First-principles data

Mn4Nb2O9 (Cc) by r²SCAN+U => net magnetic moment 0.00 μB/atom
RbMn(CN)3 (P21/c) by r²SCAN => net magnetic moment 0.25 μB/atom
Ba3NpO9Ti2 (P-3m1) by r²SCAN => net magnetic moment 0.00 μB/atom
Cu2EuNbO8Sr2 (I4/mcm) by r²SCAN => net magnetic moment 0.43 μB/atom
F3Pu (P6_3/mmc) by r²SCAN => net magnetic moment 1.25 μB/atom
AuCoY2 (Amm2) by r²SCAN => net magnetic moment 0.00 μB/atom
Ba2Cl6Fe (P2_1/c) by r²SCAN+U+rVV10 => net magnetic moment 0.00 μB/atom
Ni7Pd2Y3 (R-3m) by r²SCAN => net magnetic moment 0.12 μB/atom
AuNi2PtSc4 (R-3m) by r²SCAN => net magnetic moment 0.00 μB/atom
K4Pu3ScTe8 (R-3m) by r²SCAN+rVV10 => net magnetic moment 0.94 μB/atom
CaNbWO6 (Pc) by r²SCAN+U => net magnetic moment 0.00 μB/atom
La5Mg6Sc (Cmmm) by r²SCAN => net magnetic moment 0.01 μB/atom
Ag5Ra2S6Yb (C2/m) by r²SCAN => net magnetic moment 0.06 μB/atom
C2Fe2Li5O14P2 (P1) by r²SCAN+U => net magnetic moment 0.00 μB/atom
RhSc5 (C2/m) by r²SCAN => net magnetic moment 0.00 μB/atom
LiAgCuCl4 (Imma) by r²SCAN => net magnetic moment 0.00 μB/atom
Sc2TiSe4 (C2/m) by r²SCAN => net magnetic moment 0.00 μB/atom
S16Ti9Zn (Pc) by r²SCAN => net magnetic moment 0.00 μB/atom
AmF6Zr (Cmme) by r²SCAN => net magnetic moment 0.88 μB/atom
Ni4PdPt4 (I4/mmm) by r²SCAN => net magnetic moment 0.60 μB/atom
Co4RuSc5 (P4/mmm) by r²SCAN => net magnetic moment 0.00 μB/atom
La5MgY2 (Fmm2) by r²SCAN => net magnetic moment 0.09 μB/atom
As2BaO8Ru (P-3) by r²SCAN => net magnetic moment 0.17 μB/atom
AlCoLa (Pbcm) by r²SCAN => net magnetic moment 0.00 μB/atom